First-principles data

DFT-LDA predicts that Mn4CN in Fdd2 (remark: doubtful: it includes the strain energy of another functional's geometry) has a ΔEf of -0.16 eV atom⁻¹.
HISS gives Ta3Nb3As3Sb2P in C2 (at 4 GPa) a calculated band gap of 0.00 eV.
SOGGA predicts that LaCo2In2B in P4/mmm has a ΔEf of -0.25 eV atom⁻¹.
HSE predicts that Zr2Co2Ag in Immm, #71 (biaxially strained by +1.5% in the (001) plane, cell otherwise fixed) (remark: doubtful: it relaxed to a cell whose proportions differ from the given one's by over 8%) has a net magnetic moment μ of 0.28 μ_B/atom.
MACE-MPA-0 (machine-learned potential) gives Y2SnS4 in C2/m, #12 (remark: without LO-TO splitting) an ω_max(Γ) of 287 cm⁻¹.
optB86b-vdW gives PtGaSi in P4/nmm, #129 an atomic volume of 16.9 A^3/atom.
SevenNet-l3i5 (machine-learned potential) predicts that Ti4WNi3 in P4/mmm, #123 (remark: doubtful: it relaxed to a cell whose proportions differ from the given one's by over 8%) has a ΔEf of -0.34 eV atom⁻¹.
HSE predicts that Pt2Si in I4/mmm (+2.4% biaxial strain in the (100) plane) has a calculated band gap of 0.00 eV.
HSE03 predicts that CdZrO3 in Pnma, #62 has a calculated Eg^dir of 3.916 eV.
HSE predicts that YAu2Tl in Fm-3m, #225 has an atomic volume of 21.7 A^3/atom.
optB88-vdW gives SrTi2C2 in I4/mmm, #139 a density of electronic states g(E) within roughly 0.2 eV on either side of the Fermi level of 0.458 states/eV per atom.
vdW-DF gives zinc-blende CoN (pressure: 12 GPa) (remark: without LO-TO splitting) an ω_max(Γ) of 621 cm⁻¹.